Simulation summary

r2SCAN+rVV10 run on Hg4Po3Te (P3_121) finished: K_0 = 27 GPa
r2SCAN run on Ba2Sr3Si7 (P-62m) finished: ΔE_f = -0.49 eV per atom
r2SCAN run on anhydrite (CaSO4) (Cmcm) finished: K_0 = 69 GPa; vs experimental value: bulk modulus = 54 GPa (anhydrite)
r2SCAN run on ZrMnB4 (P6/mmm) finished: mean atomic volume = 9.0 Å3/atom
r2SCAN+DMFT at 600 K with a fixed double counting, paramagnetic run on Hf2V3MnH2 (C2/m), double counting: fixed, bands: r2scan, kelvin: 600 finished: band gap of the paramagnetic state from DMFT = 0.0 eV, DMFT mass enhancement = 1.26, γ per formula unit (DMFT) = 8.7 mJ/(mol K²), largest dynamically screened local magnetic moment along a single axis in the paramagnetic phase (DMFT) = 0.28 Bohr magnetons, largest instantaneous local magnetic moment along one axis from DMFT = 2.09 Bohr magnetons
r2SCAN run on LiZn2ScS4 (R3m) finished: total magnetic moment per atom = 0.00 μB per atom
r2SCAN run on Cu5Si2S (I4/mmm) finished: ΔE_f = 0.11 eV per atom
PBEsol run on Co4Pd6Pt4Be (I4/mmm) (remark: the magnetic order is undecided) finished: total magnetic moment per atom = 0.59 μB per atom
r2SCAN+DMFT at 600 K with a fixed double counting, paramagnetic run on Zr2Nb4Mn12Ga9C9 (C2/m), double counting: fixed, bands: r2scan, kelvin: 600 finished: band gap of the paramagnetic state from DMFT = 0.0 eV, largest dynamically screened local magnetic moment along a single axis in the paramagnetic phase (DMFT) = 0.83 Bohr magnetons, largest instantaneous local magnetic moment along one axis from DMFT = 2.13 Bohr magnetons
r2SCAN run on LuMnSi (Pnma) finished: K_0 = 92 GPa
r2SCAN run on Ag2OF (Pbam) finished: crystallographic density D_x = 7.46 g cm⁻³, E_hull (compound itself excluded from the hull) = 9 meV per atom, cohesive energy of the solid = 3.01 eV per atom
r2SCAN+D4 run on Sb4As2Te3 (P-3m1), (0001) surface finished: specific surface energy = 0.14 J/m²
r2SCAN run on TiTa2AgZnSn2Ge (P4) finished: total magnetic moment per atom = 0.02 μB per atom
r2SCAN run on FeCuC (P3m1) finished: crystallographic density D_x = 7.43 g cm⁻³, E_hull (compound itself excluded from the hull) = 580 meV per atom, cohesive energy of the solid = 4.81 eV per atom, density of states at the Fermi level = 0.17 per eV per atom
r2SCAN run on Y4ZrRh6Ge6 (Im-3m) finished: highest magnetic moment on any atom = 0.56 Bohr magnetons, J_s = 0.07 T, absolute DOS spin polarization at E_F = 15 %, energy change from FM to the most stable non-FM ordering = 22.3 meV per magnetic atom
r2SCAN+rVV10 run on Zn2In2Se5 (P2_1) finished: total magnetic moment per atom = 0.00 μB per atom